optB86b-vdW gives an O-on-F substitution in alpha-quartz beryllium fluoride in P3_121 (1 out of 18) a net spin magnetization integrated over the cell of 1 μ_B and a max. atomic spin moment ms of 0.718 μ_B.
r2SCAN gives Al6As2PSb3 in Pmm2 an average volume per atom of 25.6 Å³ per atom.
HSE06 gives a two-dimensional structure of ordered TiNCl0.5Br0.5 in Pmm2 (3-layer stack) a calculated min. direct gap of 0.827 eV.
r2SCAN+rVV10 predicts that a neutral Hf monovacancy in HfSeTe in P3m1 (27-atom simulation cell, with respect to the elemental phases) (remark: doubtful: it includes the strain energy of another functional's geometry) has an E_f of 5.29 eV.
r2SCAN gives a Cd-on-B substitution in calcite-type gallium borate (1 out of 8) a net spin magnetization integrated over the cell of 1 μ_B and a max. atomic spin moment ms of 0.200 μ_B.
r2SCAN+D3(BJ) gives a sheet of Sn2SSe3 in P21/m (3 layers) (remark: doubtful) a valence band maximum below the vacuum level of 6.41 eV.
PBEsol gives CoFe(100) surface in Cmmm (5.6 Å thick layer) an average nearest-neighbour interatomic distance of 2.335 Å, a film thickness t from the outermost nuclear positions of 4.134 Å and a shortest interatomic contact of 2.324 Å.
LDA predicts that W4Re in R-3m has a density of electronic states g(E) within roughly 0.2 eV on either side of the Fermi level of 0.661 states/eV per atom.
LDA predicts that a film with its surfaces parallel to the (100) planes of TaW (~10 Å thick, outermost Ta replaced by Mo) has a vacuum work function of 4.29 eV.
PBE gives AuMg3(0001) surface in P6_3/mmc (8.6 Å thick layer) a density of electronic states g(E) within roughly 0.2 eV on either side of the Fermi level of 0.380 states/eV per atom.
r2SCAN predicts that the (001) surface of stishovite (SiO2) in P42/mnm (4.0 Å film) has a specific surface energy of 3.24 J m⁻². In the lab, SiO2 (amorphous) shows a mean surface energy of 0.259 J/m² (296 K, surface in air, HF solution calorimetry).
MS2 gives a F-on-O substitution in TiSiO4 (titanium orthosilicate) in F-43m (doped with 25% fluorine) a calculated max. energy gap near EF of 3.617 eV and a calculated ε(lowest unoccupied) − ε(highest occupied) of 0.000 eV.
r2SCAN predicts that neutral N on the Ge site in ordered Ge1.5Si1.5N4 in P-6 (28-atom simulation cell, with respect to the elemental phases) has an E_f of 7.77 eV.
PBEsol gives HfO8Sn3 in P2/m a unit-cell parameter a of 4.791 Å, a lattice constant b of 3.206 Å and a c lattice constant of 9.577 Å.
LDA predicts that a neutral O monovacancy (next to 2 Ge and 1 Si) in ordered Sn0.25Ge0.5Si0.25O2 in Cmm2 (24-atom simulation cell, with respect to the elemental phases) (remark: doubtful: it includes the strain energy of another functional's geometry) has an E_f of 4.53 eV.
MACE-MPA-0 (machine-learned potential) predicts that a two-dimensional structure of NbS4W in Cm (layer number N = 1) (remark: doubtful: it includes the strain energy of another functional's geometry) has an E_f of -0.93 eV atom⁻¹.